First-principles data

Within r2SCAN meta-GGA, BeTiN2 (P3m1) is found to have a bulk modulus of 238 GPa. AlGeSbO6 (P42nm) was studied in r2SCAN+rVV10, where its bulk modulus equals 241 GPa. Ni3InN (P6_3/mmc) was studied in r2SCAN meta-GGA, where its bulk modulus equals 151 GPa. Fe3CoSi4 (R3) was studied in r2SCAN meta-GGA, where its bulk modulus equals 223 GPa. NaSn30MoSe32 (Cm) was studied in r2SCAN+rVV10, where its bulk modulus equals 30 GPa. Within r2SCAN+U, FeRh2O4 (I4_1/amd) is found to have a bulk modulus of 196 GPa. Nb2Sb3S4 (P-1) was studied in r2SCAN+D4, where its bulk modulus equals 36 GPa. RbNa2 (P6/mmm) was studied in r2SCAN meta-GGA, where its bulk modulus equals 4 GPa. NaB4C2N3 (C2/c) was studied in r2SCAN meta-GGA, where its bulk modulus equals 104 GPa. Within r2SCAN meta-GGA, Bi2Zr6O15 (P2_1) is found to have a bulk modulus of 118 GPa. Within r2SCAN+rVV10, Ca2GeS3 (P-3m1) is found to have a bulk modulus of 66 GPa. CuAgAl (P2/m) was studied in r2SCAN meta-GGA, where its bulk modulus equals 121 GPa. BiAl3Te6 (C2/m) was studied in r2SCAN+rVV10, where its bulk modulus equals 28 GPa. Al2TeO6 (P42/mnm) was studied in r2SCAN meta-GGA, where its bulk modulus equals 228 GPa. Within r2SCAN meta-GGA, ScHf3N4 (P-3m1) is found to have a bulk modulus of 259 GPa. Within r2SCAN meta-GGA, LiCuAl2S4 (I-4) is found to have a bulk modulus of 67 GPa.